tetragonal Cu2Te2O5Br2 (space group P-4)
functional: r2SCAN shifted to the HSE06 gap
lowest photon energy with direct absorption coefficient α_dir ≥ 1 μm⁻¹: 2.93 eV
calculated absorption onset relative to the band gap: 0.12 eV
lowest photon energy with direct absorption coefficient α_dir ≥ 10 μm⁻¹: 3.10 eV
direct-transition absorption coefficient α(589 nm): 0.00 per μm
maximum theoretical PV efficiency for a 0.5-micrometer-thick absorber (direct absorption only): 5.3 %

tetragonal sodium calcium fluoride (Na2CaF4) (space group I4_1/amd)
functional: r2SCAN shifted to the HSE06 gap
lowest photon energy with direct absorption coefficient α_dir ≥ 1 μm⁻¹: 8.92 eV
calculated absorption onset relative to the band gap: 0.03 eV
lowest photon energy with direct absorption coefficient α_dir ≥ 10 μm⁻¹: 9.56 eV
direct-transition absorption coefficient α(589 nm): 0.00 per μm
maximum theoretical PV efficiency for a 0.5-micrometer-thick absorber (direct absorption only): 0.0 %

monoclinic C14H13NO4S (space group P2_1)
functional: r2SCAN+rVV10 shifted to the HSE06 gap
lowest photon energy with direct absorption coefficient α_dir ≥ 1 μm⁻¹: 4.61 eV
calculated absorption onset relative to the band gap: 0.27 eV
lowest photon energy with direct absorption coefficient α_dir ≥ 10 μm⁻¹: 5.01 eV
direct-transition absorption coefficient α(589 nm): 0.00 per μm
maximum theoretical PV efficiency for a 0.5-micrometer-thick absorber (direct absorption only): 0.0 %

rhombohedral yttrium hydride oxide (space group R-3m)
functional: r2SCAN shifted to the HSE06 gap
lowest photon energy with direct absorption coefficient α_dir ≥ 1 μm⁻¹: 4.94 eV
calculated absorption onset relative to the band gap: 0.87 eV
lowest photon energy with direct absorption coefficient α_dir ≥ 10 μm⁻¹: 5.06 eV
direct-transition absorption coefficient α(589 nm): 0.00 per μm
maximum theoretical PV efficiency for a 0.5-micrometer-thick absorber (direct absorption only): 0.0 %

orthorhombic Na2UO2(BO3) (space group Cmcm)
functional: r2SCAN+U shifted to the HSE06 gap
lowest photon energy with direct absorption coefficient α_dir ≥ 1 μm⁻¹: 4.92 eV
calculated absorption onset relative to the band gap: 1.35 eV
lowest photon energy with direct absorption coefficient α_dir ≥ 10 μm⁻¹: 6.33 eV
direct-transition absorption coefficient α(589 nm): 0.00 per μm
maximum theoretical PV efficiency for a 0.5-micrometer-thick absorber (direct absorption only): 0.1 %

tetragonal Rb2GeBr2F4 (space group I4/mmm)
functional: r2SCAN+rVV10 shifted to the HSE06 gap
lowest photon energy with direct absorption coefficient α_dir ≥ 1 μm⁻¹: 5.91 eV
calculated absorption onset relative to the band gap: 0.61 eV
lowest photon energy with direct absorption coefficient α_dir ≥ 10 μm⁻¹: 6.22 eV
direct-transition absorption coefficient α(589 nm): 0.00 per μm
maximum theoretical PV efficiency for a 0.5-micrometer-thick absorber (direct absorption only): 0.0 %

C12H14Cl4N2O2U (space group P-1)
functional: r2SCAN shifted to the HSE06 gap+SOC
lowest photon energy with direct absorption coefficient α_dir ≥ 1 μm⁻¹: 4.37 eV
calculated absorption onset relative to the band gap: 0.38 eV
lowest photon energy with direct absorption coefficient α_dir ≥ 10 μm⁻¹: 4.56 eV
direct-transition absorption coefficient α(589 nm): 0.00 per μm
maximum theoretical PV efficiency for a 0.5-micrometer-thick absorber (direct absorption only): 0.0 %

MgAlO(PO4) (space group P21/c)
functional: r2SCAN shifted to the HSE06 gap
lowest photon energy with direct absorption coefficient α_dir ≥ 1 μm⁻¹: 7.90 eV
calculated absorption onset relative to the band gap: 0.87 eV
lowest photon energy with direct absorption coefficient α_dir ≥ 10 μm⁻¹: 8.73 eV
direct-transition absorption coefficient α(589 nm): 0.00 per μm
maximum theoretical PV efficiency for a 0.5-micrometer-thick absorber (direct absorption only): 0.0 %

monoclinic Sr3Se2I2 (space group C2/m)
functional: r2SCAN+rVV10 shifted to the HSE06 gap
lowest photon energy with direct absorption coefficient α_dir ≥ 1 μm⁻¹: 4.03 eV
calculated absorption onset relative to the band gap: 0.41 eV
lowest photon energy with direct absorption coefficient α_dir ≥ 10 μm⁻¹: 4.25 eV
direct-transition absorption coefficient α(589 nm): 0.00 per μm
maximum theoretical PV efficiency for a 0.5-micrometer-thick absorber (direct absorption only): 0.0 %

triclinic C28H22N4O2 (space group P-1)
functional: r2SCAN+rVV10 shifted to the HSE06 gap
lowest photon energy with direct absorption coefficient α_dir ≥ 1 μm⁻¹: 3.50 eV
calculated absorption onset relative to the band gap: 0.02 eV
lowest photon energy with direct absorption coefficient α_dir ≥ 10 μm⁻¹: 3.50 eV
direct-transition absorption coefficient α(589 nm): 0.00 per μm
maximum theoretical PV efficiency for a 0.5-micrometer-thick absorber (direct absorption only): 1.1 %

orthorhombic yttrium monoaluminate (space group Pmc2_1)
functional: r2SCAN shifted to the HSE06 gap
lowest photon energy with direct absorption coefficient α_dir ≥ 1 μm⁻¹: 6.53 eV
calculated absorption onset relative to the band gap: 0.46 eV
lowest photon energy with direct absorption coefficient α_dir ≥ 10 μm⁻¹: 6.90 eV
direct-transition absorption coefficient α(589 nm): 0.00 per μm
maximum theoretical PV efficiency for a 0.5-micrometer-thick absorber (direct absorption only): 0.0 %

monoclinic Sc2GeO5 (space group C2/c)
functional: r2SCAN shifted to the HSE06 gap
lowest photon energy with direct absorption coefficient α_dir ≥ 1 μm⁻¹: 6.26 eV
calculated absorption onset relative to the band gap: 0.07 eV
lowest photon energy with direct absorption coefficient α_dir ≥ 10 μm⁻¹: 6.77 eV
direct-transition absorption coefficient α(589 nm): 0.00 per μm
maximum theoretical PV efficiency for a 0.5-micrometer-thick absorber (direct absorption only): 0.0 %